Computed values

## diamond-cubic Ge, Nb(Ge), at the measured lattice, charge -1, spin 1, about Td symmetry, nucleus: Nb with 4 Ge at 2.53 Å, part of the defect and with the most spin
r2SCAN on HSE06 geometries results
remark: not checked against measurements; a mean over unlike nuclei or directions
⁹³Nb quadrupolar coupling constant (C_Q): 0.00 MHz

## ordered Hf₀.₅Zr₀.₅O₂ in No. 7, Si(Hf)–V(O), polar orthorhombic phase, Hf and Zr in alternate (001) planes, charge -1, spin 1/2, on the O site with 2 Hf and 1 Zr at a mean 2.11 Å, about C1 symmetry, nucleus: O with 2 Zr at 2.05 to 2.13 Å and 1 Hf at 2.09 Å, 3.04 Å from the atom with the most spin
DD-PBE0 on HSE06 geometries results
isotropic hyperfine interaction with the oxygen-17 nucleus: -9.24 MHz
axial component of the ¹⁷O hyperfine tensor, (A∥ − A_iso)/2: -1.17 MHz
¹⁷O nuclear quadrupole coupling e²Qq/h: 1.54 MHz
net unpaired spin inside the atomic Voronoi polyhedron: 0.019 electrons

## monoclinic ZrO2 in P21/c, Cr on Zr's site, charge 0, spin 1, about C1 symmetry, nucleus: Cr with 6 O at 1.79 to 2.33 Å, part of the defect and with the most spin
HSE06 hybrid DFT results
remark: not checked against measurements
⁵³Cr quadrupolar coupling constant C_Q: 20.8 MHz
quadrupolar asymmetry parameter η_Q: 0.89

## Cl–Si(100)(2×1) with one Si–Cl bond per dimer atom, C atom (in C4H11O3P; bonded to 2 H and 2 C; C-C 1.53 Å) of reacted BuPO3H2 (bonded to the surface, from which Cl came loose), surface coverage 0.42 nm⁻²
PBEsol ΔSCF on r2SCAN+rVV10 geometries results
remark: not checked against measurements; other products may be lower
core-level C 1s binding-energy shift (relative to C bonded to 2 H and 2 C in gaseous BuPO3H2, 1.52 and 1.53 Å from its heavy neighbours): -0.17 eV

## cubic Sc2O3 in Ia-3, F on O's site next to a vacancy of O, in the lowest form on its migration path
DFT (PBEsol) results
remark: the pair may not be bound; a rival form or path lies close; not checked against measurements
lowest principal value of the elastic dipole tensor for q = +3, E_F = E_VBM (positive = expansive): 2.9 eV
intermediate principal component of the defect elastic dipole in charge state +3, Fermi energy at the valence-band maximum, positive for a defect that expands the host: 6.6 eV
most positive principal value of the elastic dipole tensor for charge state +3, Fermi level pinned at the VBM (positive for an expansive defect): 8.6 eV

## exit-channel complex of the gas-phase In(CH₃)₃ + TiCl₄ → In(CH₃)₂Cl + Ti(CH₃)Cl₃ ligand exchange, singlet state
PW6B95-D3(BJ)//ωB97X-D3(BJ) results
remark: not checked against measurements
ΔH(298 K) relative to separated reactants: -73.0 kJ mol⁻¹

## reaction Ru(CH2CHCHCH2)(PhEt)* → Ru(CH2CHCCH2)(PhEt)* + H* on Ru(10-15) precovered with 1.2 PhEt per nm², 1.69 nm² cell, PhEt: ethylbenzene
RPBE//rev-vdW-DF2 results
remark: it binds differently on the clean surface
TS energy shift, covered minus clean surface, gas-referenced: 0.01 eV

## a-Ga-Zn-O (cation ratio Ga:Zn = 2:1), Ga atom (bonded to 4 O at 1.84 to 1.89 Å) (the higher in coupling of 2 such), pristine, quenched model 5
LAK on r2SCAN geometries results
remark: such values missed their lab check; a learned potential made the glass
⁷¹Ga quadrupole coupling constant (C_Q): -12.6 MHz